Calculated properties

## Y₆CS₅ (#12)
DFT-r2SCAN results
plasma frequency: 4.38 eV
root mean square (RMS) electron velocity on the Fermi surface: 6.63 ×10⁵ m/s
bulk resistivity × electron mean free path: 17.7 ×10⁻¹⁶ Ω m²
minimum plasma frequency: 4.08 eV
largest principal value of ω_p: 4.55 eV
best-axis ρλ: 16.4 ×10⁻¹⁶ Ω m²

## Sc₂RhGa₅ (#139)
DFT-r2SCAN results
plasma frequency: 5.23 eV
root mean square (RMS) electron velocity on the Fermi surface: 6.20 ×10⁵ m/s
bulk resistivity × electron mean free path: 11.9 ×10⁻¹⁶ Ω m²
minimum plasma frequency: 4.68 eV
largest principal value of ω_p: 5.49 eV
best-axis ρλ: 11.0 ×10⁻¹⁶ Ω m²

## Mn6Ga5 (C2/m)
DFT-r2SCAN results
plasma frequency: 1.48 eV
root mean square (RMS) electron velocity on the Fermi surface: 1.52 ×10⁵ m/s
bulk resistivity × electron mean free path: 37.3 ×10⁻¹⁶ Ω m²
minimum plasma frequency: 1.43 eV
largest principal value of ω_p: 1.53 eV
best-axis ρλ: 35.4 ×10⁻¹⁶ Ω m²

## TmAuGe (#186)
DFT-r2SCAN results
plasma frequency: 1.20 eV
root mean square (RMS) electron velocity on the Fermi surface: 3.22 ×10⁵ m/s
bulk resistivity × electron mean free path: 151 ×10⁻¹⁶ Ω m²
minimum plasma frequency: 0.86 eV
largest principal value of ω_p: 1.34 eV
best-axis ρλ: 126 ×10⁻¹⁶ Ω m²

## Ti₃V₂B₆ (#65)
DFT-r2SCAN results
plasma frequency: 4.02 eV
root mean square (RMS) electron velocity on the Fermi surface: 3.75 ×10⁵ m/s
bulk resistivity × electron mean free path: 12.6 ×10⁻¹⁶ Ω m²
minimum plasma frequency: 3.31 eV
largest principal value of ω_p: 4.86 eV
best-axis ρλ: 8.68 ×10⁻¹⁶ Ω m²

## Rh₂SnAs (#14)
DFT-r2SCAN results
plasma frequency: 1.95 eV
root mean square (RMS) electron velocity on the Fermi surface: 3.88 ×10⁵ m/s
bulk resistivity × electron mean free path: 54.0 ×10⁻¹⁶ Ω m²
minimum plasma frequency: 1.48 eV
largest principal value of ω_p: 2.63 eV
best-axis ρλ: 33.4 ×10⁻¹⁶ Ω m²

## TiCuGe (#189)
DFT-r2SCAN results
plasma frequency: 0.56 eV
root mean square (RMS) electron velocity on the Fermi surface: 2.00 ×10⁵ m/s
bulk resistivity × electron mean free path: 377 ×10⁻¹⁶ Ω m²
minimum plasma frequency: 0.47 eV
largest principal value of ω_p: 0.60 eV
best-axis ρλ: 325 ×10⁻¹⁶ Ω m²

## Ti₅Co₆Al (#71)
DFT-r2SCAN results
plasma frequency: 2.80 eV
root mean square (RMS) electron velocity on the Fermi surface: 3.00 ×10⁵ m/s
bulk resistivity × electron mean free path: 20.3 ×10⁻¹⁶ Ω m²
minimum plasma frequency: 2.51 eV
largest principal value of ω_p: 3.16 eV
best-axis ρλ: 16.7 ×10⁻¹⁶ Ω m²

## BiInSbO6 (P42nm)
DFT-r2SCAN results
plasma frequency: 2.09 eV
root mean square (RMS) electron velocity on the Fermi surface: 3.03 ×10⁵ m/s
bulk resistivity × electron mean free path: 36.3 ×10⁻¹⁶ Ω m²
minimum plasma frequency: 1.09 eV
largest principal value of ω_p: 2.44 eV
best-axis ρλ: 26.5 ×10⁻¹⁶ Ω m²

## Mg₁₂AgIn₃ (#123)
DFT-r2SCAN results
plasma frequency: 6.39 eV
root mean square (RMS) electron velocity on the Fermi surface: 9.71 ×10⁵ m/s
bulk resistivity × electron mean free path: 12.2 ×10⁻¹⁶ Ω m²
minimum plasma frequency: 5.51 eV
largest principal value of ω_p: 6.79 eV
best-axis ρλ: 11.0 ×10⁻¹⁶ Ω m²

## Sc₃FeRu₂ (#123)
DFT-r2SCAN results
plasma frequency: 3.74 eV
root mean square (RMS) electron velocity on the Fermi surface: 3.87 ×10⁵ m/s
bulk resistivity × electron mean free path: 15.7 ×10⁻¹⁶ Ω m²
minimum plasma frequency: 3.56 eV
largest principal value of ω_p: 3.83 eV
best-axis ρλ: 15.1 ×10⁻¹⁶ Ω m²

## Cr2Se3 (P-31c)
DFT-r2SCAN results
plasma frequency: 0.64 eV
root mean square (RMS) electron velocity on the Fermi surface: 2.97 ×10⁵ m/s
bulk resistivity × electron mean free path: 388 ×10⁻¹⁶ Ω m²
minimum plasma frequency: 0.42 eV
largest principal value of ω_p: 0.94 eV
best-axis ρλ: 192 ×10⁻¹⁶ Ω m²

## GeP (germanium phosphide) (#164)
r2SCAN+rVV10 results
plasma frequency: 2.88 eV
root mean square (RMS) electron velocity on the Fermi surface: 5.88 ×10⁵ m/s
bulk resistivity × electron mean free path: 37.2 ×10⁻¹⁶ Ω m²
minimum plasma frequency: 2.83 eV
largest principal value of ω_p: 2.97 eV
best-axis ρλ: 36.6 ×10⁻¹⁶ Ω m²

## Sc₂Ru₂Ga (#71)
DFT-r2SCAN results
plasma frequency: 3.90 eV
root mean square (RMS) electron velocity on the Fermi surface: 4.24 ×10⁵ m/s
bulk resistivity × electron mean free path: 14.9 ×10⁻¹⁶ Ω m²
minimum plasma frequency: 3.26 eV
largest principal value of ω_p: 4.33 eV
best-axis ρλ: 13.6 ×10⁻¹⁶ Ω m²

## La₄CoSnSb (#63)
DFT-r2SCAN results
plasma frequency: 2.24 eV
root mean square (RMS) electron velocity on the Fermi surface: 3.50 ×10⁵ m/s
bulk resistivity × electron mean free path: 37.2 ×10⁻¹⁶ Ω m²
minimum plasma frequency: 1.55 eV
largest principal value of ω_p: 2.55 eV
best-axis ρλ: 29.1 ×10⁻¹⁶ Ω m²

## Ni₃Pt₄Ga₂ (#12)
DFT-r2SCAN results
plasma frequency: 4.39 eV
root mean square (RMS) electron velocity on the Fermi surface: 3.73 ×10⁵ m/s
bulk resistivity × electron mean free path: 12.9 ×10⁻¹⁶ Ω m²
minimum plasma frequency: 4.04 eV
largest principal value of ω_p: 4.89 eV
best-axis ρλ: 12.1 ×10⁻¹⁶ Ω m²

## ScPd₄Ga₂Al (#166)
DFT-r2SCAN results
plasma frequency: 5.88 eV
root mean square (RMS) electron velocity on the Fermi surface: 7.22 ×10⁵ m/s
bulk resistivity × electron mean free path: 10.5 ×10⁻¹⁶ Ω m²
minimum plasma frequency: 5.39 eV
largest principal value of ω_p: 6.10 eV
best-axis ρλ: 9.84 ×10⁻¹⁶ Ω m²

## Sc2HfPd5 (Pbam)
DFT-r2SCAN results
plasma frequency: 3.70 eV
root mean square (RMS) electron velocity on the Fermi surface: 4.16 ×10⁵ m/s
bulk resistivity × electron mean free path: 16.0 ×10⁻¹⁶ Ω m²
minimum plasma frequency: 3.30 eV
largest principal value of ω_p: 3.91 eV
best-axis ρλ: 14.7 ×10⁻¹⁶ Ω m²

## Mg₃Pt₂Zn₂ (#12)
DFT-r2SCAN results
plasma frequency: 7.38 eV
root mean square (RMS) electron velocity on the Fermi surface: 10.4 ×10⁵ m/s
bulk resistivity × electron mean free path: 9.60 ×10⁻¹⁶ Ω m²
minimum plasma frequency: 7.29 eV
largest principal value of ω_p: 7.45 eV
best-axis ρλ: 9.56 ×10⁻¹⁶ Ω m²

## CaAu₂Al₅ (#71)
DFT-r2SCAN results
plasma frequency: 5.13 eV
root mean square (RMS) electron velocity on the Fermi surface: 7.99 ×10⁵ m/s
bulk resistivity × electron mean free path: 16.3 ×10⁻¹⁶ Ω m²
minimum plasma frequency: 4.61 eV
largest principal value of ω_p: 6.03 eV
best-axis ρλ: 11.9 ×10⁻¹⁶ Ω m²

## Ni5Rh4Ir (C2/m)
DFT-r2SCAN results
plasma frequency: 4.66 eV
root mean square (RMS) electron velocity on the Fermi surface: 3.21 ×10⁵ m/s
bulk resistivity × electron mean free path: 8.15 ×10⁻¹⁶ Ω m²
minimum plasma frequency: 4.01 eV
largest principal value of ω_p: 5.25 eV
best-axis ρλ: 6.84 ×10⁻¹⁶ Ω m²

## Ba₂LaGeSe₅ (#36)
r2SCAN+rVV10 results
plasma frequency: 2.16 eV
root mean square (RMS) electron velocity on the Fermi surface: 11.2 ×10⁵ m/s
bulk resistivity × electron mean free path: 118 ×10⁻¹⁶ Ω m²
minimum plasma frequency: 0.10 eV
largest principal value of ω_p: 3.74 eV
best-axis ρλ: 39.3 ×10⁻¹⁶ Ω m²

## Fe₄Rh₅Cu (#123)
DFT-r2SCAN results
plasma frequency: 4.98 eV
root mean square (RMS) electron velocity on the Fermi surface: 5.81 ×10⁵ m/s
bulk resistivity × electron mean free path: 15.5 ×10⁻¹⁶ Ω m²
minimum plasma frequency: 4.58 eV
largest principal value of ω_p: 5.17 eV
best-axis ρλ: 13.1 ×10⁻¹⁶ Ω m²

## Sr3RuO6 (P21/c)
DFT-r2SCAN results
plasma frequency: 0.43 eV
root mean square (RMS) electron velocity on the Fermi surface: 0.60 ×10⁵ m/s
bulk resistivity × electron mean free path: 175 ×10⁻¹⁶ Ω m²
minimum plasma frequency: 0.37 eV
largest principal value of ω_p: 0.48 eV
best-axis ρλ: 149 ×10⁻¹⁶ Ω m²